* WSSe in R3m: SevenNet-l3i5+D3(BJ) (machine-learned potential) lowest zone-center optical phonon frequency (negative if imaginary) 163.9 cm^-1
* In2NP in P3m1, under +1.5% shear between [1-100] and [0001]: GGA-PBE lowest zone-center optical phonon frequency (negative if imaginary) 60.31 cm^-1
* Ga2SeS in R3m, +1.12% shear strain between [1-100] and [0001]: PBE+D3(BJ) lowest zone-center optical phonon frequency (negative if imaginary) 62.24 cm^-1
* CrMoN2 in P63/mmc: MACE-MPA-0 (machine-learned potential) lowest zone-center optical phonon frequency (negative if imaginary) 126.5 cm^-1
* BiSbTe3 in R3m: MACE-MPA-0+D3(BJ) (machine-learned potential) lowest zone-center optical phonon frequency (negative if imaginary) 48.57 cm^-1
* rhombohedral BaTiO3 in R3m: GGA-PBEsol lowest zone-center optical phonon frequency (negative if imaginary) 171.2 cm^-1, mean electronic dielectric constant ε_∞ 5.972, polarization-averaged long-wavelength refractive index 2.444, birefringence (n_e − n_o) -0.099 [measured: BaTiO3 (P4mm): electronic permittivity 5.76 (square of refractive index), size of the birefringence 0.097 (single crystal, at 450 nm); BaTiO3 (perovskite, P4mm): refractive index 2.4]
* Rb5AuSe3 in P-62m: PET-MAD-S 1.6 (machine-learned potential) lowest zone-center optical phonon frequency (negative if imaginary) 16.87 cm^-1
* Co6MnO8 in R-3m: MACE-MPA-0 (machine-learned potential) (remark: doubtful) lowest zone-center optical phonon frequency (negative if imaginary) 86.31 cm^-1
* TaS2, sheet, -0.75% biaxial strain in its plane: GGA-PBEsol lowest zone-center optical phonon frequency (negative if imaginary) 229.5 cm^-1
* B2NP in R3m, +2% biaxial strain parallel to (0001): LDA lowest zone-center optical phonon frequency (negative if imaginary) 290.5 cm^-1
* Al2GaAs3 in I-4m2, +2% biaxial strain parallel to (110): GFN1-xTB (tight binding) lowest zone-center optical phonon frequency (negative if imaginary) 58.52 cm^-1
* SnSiGe2 in Pmm2: GFN1-xTB (tight binding) lowest zone-center optical phonon frequency (negative if imaginary) 43.84 cm^-1
* SrPd2As2 in I4/mmm, at a pressure of 4 GPa: GGA-PBE lowest zone-center optical phonon frequency (negative if imaginary) 33.42 cm^-1
* RuCu4Al7 in Pmmm: MACE-MPA-0 (machine-learned potential) lowest zone-center optical phonon frequency (negative if imaginary) -80.23 cm^-1
* TiO2 in P42/nmc: GGA-PBE (remark: doubtful) lowest zone-center optical phonon frequency (negative if imaginary) -49.70 cm^-1
* WMoO6 in Amm2: GGA-PBEsol lowest zone-center optical phonon frequency (negative if imaginary) 74.94 cm^-1
* SiGe in P-3m1: GFN1-xTB (tight binding) lowest zone-center optical phonon frequency (negative if imaginary) 51.16 cm^-1
* CdZnSSe in P3m1, +3.6% [0001] uniaxial strain: LDA lowest zone-center optical phonon frequency (negative if imaginary) 48.76 cm^-1
* wurtzite CuCl, -3% biaxial strain parallel to (0001): PET-OMat-S (machine-learned potential) lowest zone-center optical phonon frequency (negative if imaginary) 30.42 cm^-1
* Ca3P2 in P-3m1: GGA-PBEsol lowest zone-center optical phonon frequency (negative if imaginary) 142.9 cm^-1, mean electronic dielectric constant ε_∞ 7.865, polarization-averaged long-wavelength refractive index 2.804
* VN in P63/mmc, +0.5% biaxial strain parallel to (0001): GFN1-xTB (tight binding) lowest zone-center optical phonon frequency (negative if imaginary) 189.2 cm^-1
* Mn2PCl in P3m1: PET-OMat-S (machine-learned potential) (remark: not the ground state) lowest zone-center optical phonon frequency (negative if imaginary) 53.73 cm^-1
* CeCoO3 in R-3c: PET-OMat-S (machine-learned potential) lowest zone-center optical phonon frequency (negative if imaginary) -59.86 cm^-1
* V2TaNbC4 in C2/m: PET-OMat-S (machine-learned potential) lowest zone-center optical phonon frequency (negative if imaginary) 118.8 cm^-1
* In2SbAs in P-4m2, +1.5% [001] uniaxial strain: GGA-PBE lowest zone-center optical phonon frequency (negative if imaginary) 35.47 cm^-1
* stannite Ag2ZnSnTe4: GGA-PBE lowest zone-center optical phonon frequency (negative if imaginary) 30.93 cm^-1
* KNbO3 in P4mm: r2SCAN+D3(BJ)-ATM lowest zone-center optical phonon frequency (negative if imaginary) -121.1 cm^-1, mean electronic dielectric constant ε_∞ 5.127, polarization-averaged long-wavelength refractive index 2.264, birefringence (n_e − n_o) -0.203 [measured: KNbO3 (Amm2): electronic permittivity 4.5 (single crystal, at 1060 nm, square of refractive index at 1.06 um), refractive index 2.3; KNbO3 (orthorhombic, Amm2): size of the birefringence 0.1789 (single crystal, at 532 nm)]
* δ-WN in P-6m2, +3.6% [1-100] uniaxial strain: PET-MAD-S 1.6 (machine-learned potential) lowest zone-center optical phonon frequency (negative if imaginary) 390.5 cm^-1
* HfZrMn2Si2 in P-62m: SevenNet-l3i5 (machine-learned potential) lowest zone-center optical phonon frequency (negative if imaginary) -99.14 cm^-1
* t-Te: r²SCAN lowest zone-center optical phonon frequency (negative if imaginary) 82.21 cm^-1
* Ru3NiGeSi3 in Pm: SevenNet-l3i5 (machine-learned potential) lowest zone-center optical phonon frequency (negative if imaginary) 103.6 cm^-1
* dhcp Al in P63/mmc, +3% biaxial (0001) strain at constant perpendicular cell length: GGA-PBE lowest zone-center optical phonon frequency (negative if imaginary) 73.90 cm^-1